Computed values

CsPu2Br6 (P-31m); r²SCAN+U; magnetic moment 1.22 μB/atom
Tl2FeRhO6 (R3); r²SCAN+U; magnetic moment 0.00 μB/atom
LaYMn2Si4 (Pm); r2SCAN; magnetic moment 0.00 μB/atom
Sc3MnRh4 (P4/mmm); r2SCAN; magnetic moment 0.58 μB/atom
LaFeGa4 (Pmma); r2SCAN; magnetic moment 0.00 μB/atom
Li4FeRuO6 (C2); r²SCAN+U; magnetic moment 0.00 μB/atom
Cs3Ce3MnS8 (R-3m); r²SCAN+rVV10; magnetic moment 0.40 μB/atom
Y6Zn2Bi (Immm); r2SCAN; magnetic moment 0.00 μB/atom
RbNpO2(CO3) (Pmn21); r2SCAN; magnetic moment 0.25 μB/atom
ScNi4Ir (F-43m); r2SCAN; magnetic moment 0.39 μB/atom
RbNaCe2S4 (Imma); r²SCAN+rVV10; magnetic moment 0.25 μB/atom
Na3NpCl6 (R-3); r²SCAN+rVV10; magnetic moment 0.40 μB/atom
Eu2GeSe4 (P21); r²SCAN+rVV10; magnetic moment 2.00 μB/atom
Y2MnSi (Amm2); r2SCAN; magnetic moment 0.81 μB/atom
Na2Li2IrO4 (C2/m); r2SCAN; magnetic moment 0.11 μB/atom
Ba2Ir7O18 (P-1); r2SCAN; magnetic moment 0.00 μB/atom
CsTlPuCl6 (Cc); r²SCAN+U; magnetic moment 0.44 μB/atom
Tl3Ce3US8 (R-3m); r²SCAN+rVV10; magnetic moment 0.33 μB/atom
Gd2Ru2Ir3B4 (Fmmm); r2SCAN; magnetic moment 1.24 μB/atom
NaTcO(PO4) (C2/c); r2SCAN; magnetic moment 0.00 μB/atom
Rb2LiEuI6 (Fm-3m); r²SCAN+rVV10; magnetic moment 0.60 μB/atom
SrLaCu2O5 (P4/mmm); r2SCAN; magnetic moment 0.00 μB/atom
CoRh4Al5 (P4/mmm); r2SCAN; magnetic moment 0.05 μB/atom
Ca2Ni2In (Cmmm); r2SCAN; magnetic moment 0.04 μB/atom